Experimentally, VOF (rutile, P42/mnm) has a density of 4.46 g/cm³ (directly observed density). tetragonal VOF [P41212] was studied in r2SCAN+U, where its mass per unit volume equals 4.33 g/cm^3 and its energy above the convex hull of competing phases equals 6 meV per atom. triclinic Ca5Nb3O12 [P-1] was studied in DFT-r2SCAN, where its mass per unit volume equals 4.42 g/cm^3, its energy above the convex hull of competing phases equals 39 meV per atom and its cohesive energy of the solid equals 6.36 eV atom⁻¹. Within r2SCAN+rVV10, monoclinic MgScSbO5 [P21/c] is found to have a mass per unit volume of 4.92 g/cm^3, an energy above the convex hull of competing phases of 21 meV per atom and a cohesive energy of the solid of 5.61 eV atom⁻¹. Within DFT-r2SCAN, Sc2Co3Ni5 [R3m] is found to have a mass per unit volume of 7.40 g/cm^3, an energy above the convex hull of competing phases of 66 meV per atom, a cohesive energy of the solid of 4.79 eV atom⁻¹ and a N(EF) of 0.69 per eV per atom. Li2MnGa [F-43m] was studied in DFT-r2SCAN, where its mass per unit volume equals 3.85 g/cm^3, its cohesive energy of the solid equals 2.52 eV atom⁻¹ and its N(EF) equals 0.166 per eV per atom. monoclinic Zr2SnS6 [C2/m] was studied in r2SCAN+rVV10, where its mass per unit volume equals 3.74 g/cm^3, its energy above the convex hull of competing phases equals 198 meV per atom and its cohesive energy of the solid equals 4.94 eV atom⁻¹. Within r2SCAN+rVV10, rhombohedral YCuAlP [R3m] is found to have a mass per unit volume of 4.32 g/cm^3, an energy above the convex hull of competing phases of 412 meV per atom, a cohesive energy of the solid of 4.59 eV atom⁻¹ and a N(EF) of 0.56 per eV per atom. orthorhombic NbSeO4 [Pmm2] was studied in r2SCAN+rVV10, where its mass per unit volume equals 3.89 g/cm^3, its energy above the convex hull of competing phases equals 163 meV per atom and its cohesive energy of the solid equals 5.32 eV atom⁻¹. monoclinic MnVSe3F [C2/m] was studied in r2SCAN+rVV10, where its mass per unit volume equals 5.30 g/cm^3, its energy above the convex hull of competing phases equals 38 meV per atom, its cohesive energy of the solid equals 4.22 eV atom⁻¹ and its N(EF) equals 0.32 per eV per atom. CdCoCr4S8 [F-43m] was studied in DFT-r2SCAN, where its mass per unit volume equals 4.10 g/cm^3 and its cohesive energy of the solid equals 4.06 eV atom⁻¹. Within DFT-r2SCAN, cubic Mn2CuIn [F-43m] is found to have a mass per unit volume of 7.72 g/cm^3, an energy above the convex hull of competing phases of 69 meV per atom, a cohesive energy of the solid of 3.21 eV atom⁻¹ and a N(EF) of 0.47 per eV per atom. rhombohedral AlC [R-3m] was studied in r2SCAN+rVV10, where its mass per unit volume equals 2.83 g/cm^3, its energy above the convex hull of competing phases equals 67 meV per atom and its cohesive energy of the solid equals 5.86 eV atom⁻¹. Y2Ge2N4Se [P-3] was studied in r2SCAN+rVV10, where its mass per unit volume equals 5.27 g/cm^3 and its cohesive energy of the solid equals 5.44 eV atom⁻¹. Within DFT-r2SCAN, trigonal Hf2Nb2Mn6GaAl [P3m1] is found to have a mass per unit volume of 8.66 g/cm^3, an energy above the convex hull of competing phases of 12 meV per atom, a cohesive energy of the solid of 4.53 eV atom⁻¹ and a N(EF) of 0.63 per eV per atom. Within DFT-r2SCAN, orthorhombic Ni4BiAs3 [Cmcm] is found to have a mass per unit volume of 9.01 g/cm^3, an energy above the convex hull of competing phases of 87 meV per atom, a cohesive energy of the solid of 3.87 eV atom⁻¹ and a N(EF) of 0.54 per eV per atom. Within r2SCAN+rVV10, monoclinic RuTeS [P21] is found to have a mass per unit volume of 7.77 g/cm^3, an energy above the convex hull of competing phases of 69 meV per atom and a cohesive energy of the solid of 4.60 eV atom⁻¹. Within DFT-r2SCAN, Ir2MnGa [Fm-3m] is found to have a mass per unit volume of 15.25 g/cm^3, an energy above the convex hull of competing phases of -15 meV per atom, a cohesive energy of the solid of 5.58 eV atom⁻¹ and a N(EF) of 0.43 per eV per atom. triclinic Ni2NbO5 [P-1] was studied in r2SCAN+U, where its mass per unit volume equals 5.34 g/cm^3 and its energy above the convex hull of competing phases equals 150 meV per atom. Within r2SCAN+rVV10, Ba5GeN2 [P21/m] is found to have a mass per unit volume of 4.76 g/cm^3, an energy above the convex hull of competing phases of 46 meV per atom, a cohesive energy of the solid of 3.73 eV atom⁻¹ and a N(EF) of 0.23 per eV per atom. Within DFT-PBEsol, orthorhombic VCrPt4 [Pmmn] is found to have a mass per unit volume of 17.36 g/cm^3, an energy above the convex hull of competing phases of 25 meV per atom and a N(EF) of 0.60 per eV per atom. orthorhombic Li2NiGeO4 [Imma] was studied in r2SCAN+U, where its mass per unit volume equals 5.03 g/cm^3 and its energy above the convex hull of competing phases equals 40 meV per atom. hexagonal Be4SiN4 [P63mc] was studied in DFT-r2SCAN, where its mass per unit volume equals 2.95 g/cm^3, its energy above the convex hull of competing phases equals 116 meV per atom and its cohesive energy of the solid equals 5.52 eV atom⁻¹. Within r2SCAN+rVV10, Ba2As [P21/c] is found to have a mass per unit volume of 4.54 g/cm^3 and a cohesive energy of the solid of 3.62 eV atom⁻¹. Within r2SCAN+rVV10, monoclinic MgRu3Sb3 [P21/c] is found to have a mass per unit volume of 8.75 g/cm^3, an energy above the convex hull of competing phases of 109 meV per atom, a cohesive energy of the solid of 4.49 eV atom⁻¹ and a N(EF) of 0.65 per eV per atom.